With PET-OMat-S+D3(BJ) (machine-learned potential), we obtain for P4Se3S3 [P21] (remark: doubtful: it relaxed to a cell whose proportions differ from the given one's by over 8%) a B$_{0}$ of 18 GPa. With PBEsol, we obtain for Sc$_{4}$CoSb [C2/c] a B$_{0}$ of 66 GPa. With PET-OMAD-S (machine-learned potential), we obtain for SrMgHfPt$_{2}$ [I$\bar{4}$m2] a B$_{0}$ of 92 GPa. With r2SCAN, we obtain for Zn$_{3}$NiO$_{4}$ [Cmmm] (remark: not the ground state) a B$_{0}$ of 199 GPa. Calculations on Cd3Zn2Te5 [Cm] with r2SCAN yield a B$_{0}$ of 44 GPa. With PBEsol, we obtain for AuSnSb [F$\bar{4}$3m] a B$_{0}$ of 79 GPa. Calculations on Nb$_{5}$TiC$_{6}$ [C2/m] with PBEsol yield a B$_{0}$ of 312 GPa. With PBEsol, we obtain for TiCrIrZn [F$\bar{4}$3m] a B$_{0}$ of 195 GPa. With PBEsol, we obtain for SnSO$_{5}$ [C2/c] a B$_{0}$ of 61 GPa. With PET-OMat-S (machine-learned potential), we obtain for Co$_{3}$Rh$_{2}$PtNi$_{2}$ [Cm] a B$_{0}$ of 159 GPa. With PBEsol, we obtain for Ti2WRu [P4/mmm] a B$_{0}$ of 219 GPa. Calculations on Au4Cu [I4/m] with PBEsol yield a B$_{0}$ of 173 GPa. Calculations on Ca$_{4}$Ag$_{2}$AuBi [R$\bar{3}$m] with HISS yield a B$_{0}$ of 37 GPa. With PET-OMat-S (machine-learned potential), we obtain for CrTiZrN3 [I4mm] a B$_{0}$ of 225 GPa. With EAM (force field), we obtain for Co$_{5}$Cu [Pmn2$_{1}$] a B$_{0}$ of 178 GPa. With r2SCAN, we obtain for Cs2TlMnCl6 [Fm-3m] a B$_{0}$ of 24 GPa.